Calculated properties

transition-state theory on r2SCAN+rVV10 (no better than guessing on published processes) run on bare Ru(0001) versus amorphous SiO2 with 4.1 OH per nm², initial uptake of tricarbonyl(trimethylenemethane)ruthenium after the inhibitor benzotriazole (100 Pa; a layer with a one-molecule gap in each cell wherever it stays), precursor at 10 Pa (remark: this method missed its lab check on sticking probabilities; first steps on ideal surfaces, not a film's selectivity; one patch of a glass that a learned potential made; the limits are for a further step that takes 1 s or no time; the reference surface relaxed to a lower form; the slab has a lower form; this approach missed its lab check on selectivity; uptake on Ru(0001) may be too high; uptake on SiO2 may be too low) finished: lower bound on the uptake rate on Ru(0001) relative to that on SiO2 at 350 °C, as log10 = 11.5, upper limit of log10 of the uptake rate on Ru(0001) over that on SiO2 at 350 °C = 12.8